Simulation summary

Q: What does DD-r²SCAN give for P on O's site in InGaZnO4 in P2/m (with its cations ordered, on the O site with 3 In + 1 Zn neighbours at a mean 2.12 Å, net spin 1 μB at charge +4 and 0 μB at charge +3) (remark: it has rearranged away from the named sites; one charge is never the lowest (negative U); an unsure charge correction; such values missed their lab check)?
A: The photon energy of vertical emission on electron capture at charge +4, if radiative is 0.47 eV, the vertical optical ionization energy, electron to the conduction band, initial charge state +3 is 2.90 eV, the vertical PL energy, valence band hole captured by the defect at q = +3 is 1.18 eV and the vertical absorption energy for exciting a valence band electron to the defect at charge +4 is 3.62 eV.

Q: What does ωB97X-D3(BJ) give for gaseous ZrCp(OH)3⁻ (doublet, anion of: (cyclopentadienyl)trihydroxozirconium) (remark: the ion is at best metastable)?
A: The energy of zero-point vibrations is 3.325 eV.

Task: estimate the ωB97M(2)//PBE0-D3(BJ) result for the gas-phase reaction SiMe2Cl2 + HF → SiMe2FCl + HCl.
Answer: reaction enthalpy ΔHr at T = 298 K -45.7 kJ/mol

Q: What does r2SCAN meta-GGA give for O at the Al/TiN coincidence phase boundary with (111) planes facing each other and Ti-terminated TiN (Γ = 1/0.90 atoms/nm², 13:12 interface supercell, twisted by 16.1°, TiN lattice strained -1.7% and -1.7%) (remark: this method missed its lab check; an idealized interface, with no sites tried inside the TiN; the fracture surfaces are metastable; the conductor would break within itself first)?
A: The Rice-Wang change in cleavage work per impurity atom (negative when embrittling), impurity left on the Al side of the cleaved interface is -0.75 eV and the ΔW_sep (solute on the Al fracture surface) is -0.13 J/m².